Computed values

## monoclinic NbPTe3Se (No. 3)
r2SCAN+rVV10 results
volume: 25.9 Å³/atom

## triclinic GaZr2MoN5 (No. 1)
DFT (r2SCAN) results
volume: 12.3 Å³/atom

## tetragonal Zr4C3 (No. 142)
DFT (r2SCAN) results
volume: 15.0 Å³/atom

## rhombohedral Mg4VO5 (No. 166)
DFT (r2SCAN) results
volume: 9.4 Å³/atom

## monoclinic GeBPO5 (No. 15)
r2SCAN+rVV10 results
volume: 12.9 Å³/atom

## rhombohedral NiCo3S4 (No. 160)
r2SCAN+rVV10 results
volume: 13.1 Å³/atom

## orthorhombic TiGe (No. 63)
DFT (r2SCAN) results
volume: 16.0 Å³/atom

## hexagonal ScHSe (No. 187)
r2SCAN+rVV10 results
volume: 13.8 Å³/atom